Relaxed structures from a DFT study of interstitial H near the interface of Si3N4 on Si(111)

They can include metastable forms and reference structures, such as a clean host or a free molecule. Learned potentials proposed many of the starting structures, and made any amorphous part.

A periodic cell (H26N83Si172, charge -1), relaxed in HSE06:
281
Lattice="11.5491 0 0 0 13.3358 0 -0.9832 0.6514 26.3475" pbc="T T T"
Si 1.62 3.377 0.497
Si 7.442 6.489 0.454
Si 11.149 6.672 0.471
Si 3.62 6.909 0.571
Si 11.237 0.302 0.735
Si 5.288 3.588 0.71
Si 1.788 10.168 0.669
Si 5.696 10.194 0.719
Si 3.501 0.177 0.78
Si 9.325 10.226 0.935
Si 9.355 3.373 1.003
Si 7.499 0.175 1.154
Si 1.646 5.68 1.184
Si 11.318 8.988 1.275
Si 7.48 8.838 1.397
Si 5.451 5.752 1.53
Si 3.69 9.088 1.461
Si 1.582 12.386 1.501
Si 3.491 2.375 1.577
Si 7.268 2.468 1.614
Si 9.332 5.654 1.597
Si 5.475 12.394 1.554
Si 11.334 2.401 1.724
Si 9.442 12.413 1.809
Si 1.659 5.698 3.657
Si 11.319 9.017 3.726
Si 7.444 8.979 3.797
Si 3.632 9.054 3.821
Si 3.552 2.393 3.921
Si 5.506 5.75 3.891
Si 9.347 5.716 3.934
Si 1.628 12.399 3.873
Si 5.483 12.41 3.894
Si 7.382 2.421 3.952
Si 11.302 2.384 4.033
Si 9.423 12.393 4.089
Si 1.684 7.908 4.541
Si 3.547 4.631 4.622
Si 9.393 7.952 4.631
Si 7.418 11.246 4.605
Si 3.567 11.273 4.62
Si 5.478 1.288 4.719
Si 7.411 4.63 4.718
Si 11.313 4.635 4.654
Si 5.518 7.956 4.684
Si 11.329 11.213 4.696
Si 1.665 1.26 4.756
Si 9.325 1.308 4.759
Si 1.678 7.92 6.936
Si 3.552 4.619 6.996
Si 11.276 4.618 7.016
Si 9.367 7.949 6.996
Si 5.501 7.961 7.037
Si -0.244 11.281 7.035
Si 3.582 11.284 6.965
Si 7.401 11.286 6.978
Si 1.667 1.281 7.101
Si 5.496 1.304 7.066
Si 9.323 1.293 7.108
Si 7.417 4.624 7.058
Si 1.678 10.153 7.728
Si 9.341 10.186 7.724
Si 5.478 3.542 7.835
Si -0.248 6.833 7.769
Si 3.583 6.818 7.805
Si 7.422 6.848 7.798
Si 5.488 10.192 7.808
Si 3.597 13.479 7.812
Si 1.632 3.523 7.856
Si 9.341 3.514 7.866
Si -0.276 13.523 7.856
Si 7.389 13.493 7.874
Si 9.342 10.195 10.05
Si -0.245 6.816 10.12
Si 7.396 6.84 10.145
Si 1.676 10.187 10.053
Si 3.614 13.477 10.147
Si 1.629 3.521 10.238
Si 5.547 3.529 10.213
Si 9.326 3.477 10.239
Si 3.619 6.789 10.174
Si 5.484 10.199 10.173
Si -0.263 13.56 10.229
Si 7.395 13.499 10.266
Si -0.264 9.078 10.723
Si 3.603 2.376 10.838
Si 3.545 9.03 10.837
Si 7.438 9.076 10.84
Si 9.336 5.742 10.873
Si 1.681 12.401 10.901
Si 9.367 12.382 10.906
Si 1.675 5.757 11.024
Si -0.3 2.449 11.134
Si 7.396 2.38 11.106
Si 5.535 5.723 11.116
Si 5.463 12.375 11.117
Si -0.28 9.072 13.013
Si 3.551 2.347 13.133
Si 3.439 9.078 13.149
Si 9.338 5.828 13.194
Si 7.39 9.103 13.156
Si 9.393 12.339 13.229
Si 1.644 12.473 13.241
Si 6.569 2.886 13.279
Si 1.773 5.783 13.418
Si -0.345 2.589 13.566
Si 5.565 5.793 13.553
Si 5.389 12.318 13.553
Si 9.358 8.058 13.88
Si -0.191 11.228 13.912
Si 1.611 1.39 14.018
Si 5.402 8.139 13.977
Si 7.447 11.264 14.017
Si 3.666 4.463 14.086
Si 1.523 8.041 14.076
Si -0.277 5.039 14.198
Si 3.367 11.136 14.183
Si 9.682 0.983 14.418
Si 5.212 1.194 14.351
Si 7.581 4.766 14.351
H 8.363 1.625 14.586
H 7.62 11.05 15.486
N 9.686 8.221 15.602
N 5.396 8.72 15.614
N 0.176 11.159 15.65
N 1.937 1.479 15.73
N 3.579 3.862 15.697
H 7.118 2.155 15.753
N -0.556 5.859 15.823
N 1.053 8.392 15.809
N 3.018 10.441 15.83
N 9.989 13.497 15.935
N 8.087 4.799 16.04
H 9.398 9.12 15.973
N 4.752 1.171 16.103
H 6.152 8.35 16.181
Si 3.345 2.228 16.311
Si -0.421 7.597 16.312
Si 1.359 10.06 16.334
H 1.547 0.778 16.359
H -0.305 3.162 16.649
Si 9.709 4.993 16.638
Si 4.329 9.573 16.635
Si -0.509 12.317 16.719
N 7.133 2.247 16.769
N 10.277 3.376 16.858
Si 8.838 13.301 17.221
Si 7.106 3.92 17.257
Si 4.052 4.376 17.287
N 7.099 12.991 17.279
Si 5.967 1.13 17.361
N 5.648 4.61 17.548
H 3.26 7.623 17.513
H 8.196 7.869 17.548
H 3.552 12.421 17.621
H 2.017 5.413 17.677
N 5.255 10.554 17.7
N 9.729 11.858 17.724
N 3.693 8.497 17.799
N 0.716 13.006 17.763
N 3.273 2.861 17.898
N 2.956 5.512 18.044
N 1.024 10.365 18.042
N 10.855 8.136 18.056
Si 6.65 11.491 18.051
H 0.382 0.519 18.206
N 9.575 5.793 18.164
Si 9.651 2.693 18.284
N 9.404 1.018 18.446
Si 9.289 7.42 18.401
N 3.26 12.125 18.546
N 8.179 3.582 18.64
N 7.877 10.341 18.555
Si 1.601 11.89 18.739
H 10.092 5.361 18.919
N 5.157 1.413 19.021
H 0.156 3.501 19.15
Si 0.107 9.309 19.054
Si 4.497 11.131 19.2
Si 9.269 11.18 19.18
Si 4.46 8.361 19.308
N -0.588 2.878 19.43
N 6.15 8.093 19.387
Si 3.789 2.537 19.451
N 5.926 12.049 19.499
H 7.347 1.051 19.553
Si 7.366 9.231 19.692
Si 3.101 5.554 19.75
H 1.667 1.716 19.931
Si 8.706 0.644 19.953
N 8.494 7.757 20.005
N 10.367 10.118 20.036
Si 7.805 4.153 20.172
N 3.728 7.105 20.155
Si 5.606 13.566 20.176
N 4.083 4.14 20.282
N 6.629 5.395 20.306
N 4.155 9.789 20.283
N 8.62 12.307 20.341
N 1.204 8.971 20.372
N 2.47 1.958 20.504
N 1.551 6.082 20.547
Si 6.853 6.993 20.483
N 1.533 11.929 20.469
Si 2.226 7.662 20.841
H 9.102 7.861 20.822
N 9.296 4.501 20.94
Si 10.387 3.139 21
N 9.189 1.798 21.161
N 6.79 3.217 21.235
Si 5.526 4.392 21.229
N 7.227 9.911 21.231
N 4.396 12.927 21.274
Si 1.384 10.452 21.393
N 6.589 0.637 21.579
Si 2.794 12.48 21.633
Si 7.763 11.523 21.728
N 0.34 3.894 21.79
Si 10.234 10.071 21.805
Si 0.679 5.551 21.909
Si 7.63 1.944 21.977
Si 3.79 9.621 22.045
Si 2.103 1.935 22.215
N 6.551 7.333 22.155
N 2.746 8.235 22.388
N 2.764 10.906 22.358
Si 9.447 5.014 22.529
N -0.824 6.185 22.532
N 0.169 10.407 22.538
Si 6.625 8.954 22.558
N 9.142 11.14 22.619
Si 5.512 13.118 22.578
N 9.626 8.673 22.773
N 2.452 13.654 22.778
N 5.21 4.963 22.877
N 6.553 11.87 23.015
H 2.616 5.461 23.115
N 5.101 9.527 23.076
N 0.629 1.905 23.196
N 3.356 2.672 23.259
N 8.078 5.489 23.329
N 1.697 5.862 23.291
N 9.967 3.594 23.413
Si 6.479 6.088 23.394
Si 0.114 3.504 23.491
N 7.83 1.889 23.675
Si 10.497 7.45 23.664
Si 1.985 7.52 23.782
Si 8.921 9.896 23.805
Si 3.32 1.059 24.038
Si 4.416 3.833 24.01
N 4.985 13.888 24.02
N 0.439 8.181 24.146
N 7.304 9.513 24.093
Si 5.964 10.635 24.079
Si 0.202 9.916 24.194
Si 6.377 1.511 24.566
Si 9.142 2.654 24.596
Si 0.61 1.7 24.906
N 5.619 2.965 24.886
N 10.184 10.133 24.925
Si 8.37 5.683 25.011
H 3.909 7.963 24.972
H 2.031 11.169 24.98
N 9.695 6.855 25.139
N 0.648 3.476 25.165
H 6.299 3.638 25.234
N 6.75 6.432 25.155
N 2.973 7.632 25.178
H 4.969 12.237 25.222
H 3.396 5.553 25.322
N 1.137 10.809 25.282
H 10.145 11.057 25.335
N 2.181 0.979 25.391
N 10.371 1.459 25.358
N 3.896 4.676 25.396
N 5.077 11.236 25.384
N 8.554 4.019 25.603
H 7.684 13.312 25.62
H 8.157 11.263 25.843
N 7.087 0.753 25.872

A periodic cell (H26N83Si172, charge -1), relaxed in HSE06:
281
Lattice="11.5491 0 0 0 13.3358 0 -0.9832 0.6514 26.3475" pbc="T T T"
Si 7.444 6.493 0.449
Si 1.619 3.382 0.486
Si 11.147 6.678 0.455
Si 3.617 6.908 0.568
Si 11.242 0.307 0.727
Si 5.289 3.587 0.707
Si 1.79 10.171 0.654
Si 5.701 10.2 0.71
Si 3.504 0.183 0.779
Si 9.327 10.23 0.927
Si 9.353 3.378 1
Si 7.51 0.184 1.14
Si 1.643 5.681 1.185
Si 11.32 8.992 1.259
Si 7.483 8.843 1.392
Si 5.451 5.753 1.525
Si 3.693 9.091 1.45
Si 1.585 12.387 1.494
Si 5.484 12.401 1.544
Si 3.489 2.38 1.577
Si 7.269 2.471 1.611
Si 9.334 5.659 1.592
Si 11.335 2.405 1.718
Si 9.447 12.416 1.801
Si 1.664 5.696 3.664
Si 11.323 9.019 3.717
Si 7.449 8.984 3.795
Si 3.636 9.056 3.812
Si 3.552 2.393 3.922
Si 7.385 2.421 3.949
Si 9.351 5.72 3.931
Si 5.51 5.751 3.888
Si 1.63 12.398 3.867
Si 5.489 12.412 3.887
Si 11.304 2.386 4.028
Si 9.428 12.395 4.083
Si 1.689 7.911 4.538
Si 3.557 4.628 4.631
Si 9.398 7.957 4.63
Si 3.572 11.275 4.614
Si 7.423 11.251 4.608
Si 5.481 1.289 4.718
Si 7.415 4.631 4.715
Si 11.314 4.635 4.657
Si 5.521 7.958 4.678
Si 11.332 11.213 4.695
Si 1.665 1.259 4.757
Si 9.329 1.308 4.757
Si 1.683 7.922 6.934
Si 3.565 4.612 7.015
Si 11.283 4.618 7.022
Si 5.506 7.963 7.03
Si 9.373 7.955 6.996
Si -0.241 11.28 7.037
Si 3.585 11.283 6.961
Si 7.408 11.286 6.984
Si 1.664 1.276 7.103
Si 5.502 1.293 7.068
Si 9.329 1.29 7.106
Si 7.43 4.625 7.057
Si 1.683 10.155 7.733
Si 9.345 10.188 7.737
Si 5.504 3.526 7.847
Si -0.243 6.836 7.769
Si 3.59 6.819 7.803
Si 7.427 6.851 7.793
Si 5.491 10.191 7.807
Si 3.596 13.476 7.813
Si 1.637 3.517 7.863
Si 9.348 3.51 7.869
Si -0.276 13.518 7.869
Si 7.398 13.496 7.884
Si -0.245 6.83 10.118
Si 7.404 6.842 10.139
Si 1.678 10.196 10.059
Si 9.341 10.206 10.066
Si 3.609 13.471 10.148
Si 1.61 3.518 10.243
Si 5.53 3.528 10.222
Si 9.323 3.488 10.243
Si 3.606 6.797 10.171
Si 5.487 10.196 10.171
Si -0.279 13.562 10.246
Si 7.386 13.507 10.281
Si -0.262 9.09 10.734
Si 3.584 2.37 10.842
Si 3.546 9.034 10.847
Si 9.339 5.749 10.872
Si 7.437 9.074 10.85
Si 1.674 12.408 10.915
Si 9.35 12.389 10.949
Si 1.668 5.756 11.018
Si 7.397 2.392 11.146
Si 5.529 5.736 11.094
Si 5.458 12.371 11.118
Si -0.318 2.45 11.16
Si -0.273 9.095 13.024
Si 3.576 2.344 13.142
Si 9.339 5.814 13.191
Si 3.465 9.051 13.161
Si 7.392 9.074 13.17
Si 9.359 12.353 13.287
Si 1.658 12.471 13.259
Si 1.759 5.788 13.405
Si 5.573 5.75 13.532
Si 5.39 12.319 13.548
Si 7.453 2.341 13.59
Si -0.393 2.536 13.603
Si 9.371 8.051 13.885
Si -0.196 11.256 13.948
Si 5.423 8.09 13.999
Si 7.426 11.235 14.031
Si 1.619 1.402 14.051
Si 3.643 4.475 14.085
Si 1.528 8.043 14.081
Si -0.277 5.006 14.192
Si 3.386 11.121 14.191
Si 5.304 1.211 14.331
Si 7.595 4.673 14.315
Si 9.42 1.018 14.492
H 8.142 0.749 15.543
H 7.574 11.034 15.505
N 9.699 8.23 15.601
N 5.403 8.659 15.634
N 3.58 3.879 15.693
N 0.223 11.156 15.665
N 1.935 1.509 15.755
H 6.929 2.288 15.8
N -0.571 5.865 15.797
N 1.069 8.382 15.811
N 3.047 10.42 15.83
N 10.217 13.57 15.884
N 8.031 4.849 16.017
H 9.414 9.132 15.968
N 4.749 1.168 16.06
H 6.135 8.262 16.216
Si 3.365 2.241 16.308
Si -0.412 7.596 16.311
Si 1.384 10.052 16.343
H 1.52 0.829 16.391
H -0.386 3.162 16.576
Si 9.665 5.026 16.599
Si 4.346 9.549 16.647
Si -0.456 12.359 16.712
N 6.98 2.362 16.811
N 10.203 3.399 16.784
Si 8.819 13.381 16.986
Si 7.037 4.023 17.276
Si 4.03 4.421 17.287
N 7.047 13.008 17.312
Si 5.934 1.126 17.372
H 3.246 7.613 17.526
H 8.202 7.914 17.541
N 5.604 4.778 17.556
N 9.705 11.905 17.623
H 3.567 12.399 17.63
H 1.95 5.364 17.714
N 5.263 10.534 17.713
N 3.693 8.482 17.806
N 0.739 13 17.815
N 3.313 2.879 17.89
N 2.894 5.512 18.049
N 9.557 5.819 18.126
N 10.867 8.14 18.052
N 1.058 10.355 18.05
Si 6.644 11.51 18.059
H 0.398 0.517 18.245
Si 9.591 2.726 18.221
N 9.321 1.06 18.317
Si 9.29 7.444 18.388
N 7.882 10.354 18.527
N 8.145 3.647 18.622
N 3.279 12.113 18.559
Si 1.623 11.879 18.759
H 10.069 5.367 18.873
N 5.12 1.39 19.029
Si 0.112 9.32 19.05
H 0.147 3.481 19.051
Si 9.275 11.226 19.098
Si 4.502 11.105 19.21
Si 4.463 8.349 19.313
N -0.63 2.912 19.352
N 6.157 8.104 19.383
H 7.305 1.075 19.534
Si 3.786 2.538 19.456
N 5.923 12.021 19.533
Si 7.375 9.249 19.674
Si 8.682 0.663 19.845
Si 3.084 5.551 19.751
H 1.718 1.562 19.953
N 8.501 7.77 19.995
N 10.373 10.161 19.994
Si 7.787 4.167 20.171
N 3.727 7.093 20.156
Si 5.592 13.55 20.179
N 4.071 4.139 20.288
N 6.616 5.409 20.32
N 4.145 9.771 20.294
N 8.624 12.334 20.282
N 1.195 8.97 20.381
N 2.468 1.964 20.506
N 1.541 6.089 20.545
Si 6.859 7.008 20.479
N 1.555 11.924 20.485
Si 2.225 7.662 20.84
H 9.11 7.876 20.81
Si 10.376 3.158 20.929
N 9.28 4.511 20.931
N 9.18 1.811 21.081
N 6.776 3.217 21.226
Si 5.515 4.4 21.229
N 7.232 9.928 21.213
N 4.394 12.927 21.294
Si 1.391 10.448 21.399
N 6.595 0.628 21.567
Si 7.76 11.558 21.682
Si 2.803 12.465 21.658
N 0.306 3.9 21.76
Si 10.231 10.108 21.767
Si 7.639 1.94 21.94
Si 0.653 5.557 21.891
Si 3.792 9.607 22.056
Si 2.114 1.93 22.215
N 6.562 7.349 22.151
N 2.746 8.22 22.393
N 2.765 10.89 22.381
Si 9.441 5.013 22.522
N 10.705 6.201 22.512
Si 6.638 8.973 22.544
N 0.161 10.429 22.526
N 9.14 11.175 22.581
Si 5.52 13.124 22.582
N 9.627 8.703 22.748
N 2.453 13.651 22.791
N 5.204 4.977 22.877
N 6.559 11.876 23.007
H 2.579 5.441 23.12
N 5.11 9.527 23.077
N 0.639 1.92 23.189
N 3.366 2.674 23.256
N 8.07 5.489 23.323
N 1.663 5.852 23.288
N 9.966 3.614 23.427
Si 6.478 6.102 23.385
Si 0.108 3.514 23.471
N 7.844 1.892 23.646
Si 10.482 7.47 23.64
Si 1.967 7.511 23.778
Si 8.925 9.933 23.772
Si 3.331 1.065 24.041
Si 4.423 3.84 24.006
N 4.997 13.898 24.025
N 0.427 8.193 24.133
N 7.317 9.531 24.08
Si 5.972 10.643 24.069
Si 0.195 9.93 24.177
Si 6.394 1.526 24.549
Si 9.141 2.661 24.589
Si 0.618 1.716 24.899
N 5.636 2.979 24.876
N 10.179 10.165 24.905
Si 8.368 5.687 25.001
H 3.893 7.946 24.961
H 2.038 11.158 24.967
N 9.69 6.865 25.125
N 0.65 3.486 25.156
H 6.318 3.654 25.216
N 6.749 6.442 25.152
N 2.958 7.616 25.174
H 4.978 12.245 25.217
H 3.389 5.547 25.322
N 1.14 10.81 25.271
H 10.147 11.091 25.31
N 2.187 0.994 25.392
N 10.378 1.466 25.353
N 3.893 4.673 25.395
N 5.087 11.243 25.379
N 8.544 4.024 25.602
H 7.701 13.334 25.607
H 8.151 11.271 25.84
N 7.114 0.781 25.861
